crystal, space group, system, theory, remark, work function [eV]
monoclinic Hf₂ZrV₂Se₁₀, C2/m, "nanosheet, 1L", r2SCAN+rVV10, -, 5.90
rhombohedral MnPtF₆(101̄0) slab, R3̄, 7.6 Å thick film, r2SCAN, not the ground state, 7.29
monoclinic Ag₂Al(010) slab, P2₁/m, 7.5 Å thick film, TM, -, 4.23
Ta2WMn, Fm-3m, "(110) surface, 6.6 Å film", HSE06, doubtful, 4.83
ZrNbAlC, P-6m2, "(11-20) surface, 4.8 Å film", r2SCAN, -, 3.53
tetragonal La₂Au₂Al(100) slab, P4/mbm, 11.8 Å thick film, r2SCAN+D3(BJ)+SOC, -, 2.56
tetragonal CrPt₅(110) slab, P4/mmm, 7.7 Å thick film, MGGAC, -, 5.19
monoclinic NbCuTe₂(001) slab, P2₁/m, 13.8 Å thick film, MS-B86bl, -, 4.02
hexagonal ScPtSn(112̄0) slab, P6₃mc, 9.0 Å thick film, MGGAC, -, 4.51
orthorhombic HfTiSe₄(110) slab, Imma, 7.7 Å thick film, PBEsol, -, 5.35
Ag5Ga4, I4/mmm, "(110) surface, 14.0 Å film", PBEsol, "doubtful: the cells may differ in a second way, such as a distortion that only some of them made, so their differences needn't come from the stated change", 4.42
tetragonal Ca₅Ag(110) slab, P4/mmm, 8.0 Å thick film, LDA, -, 1.93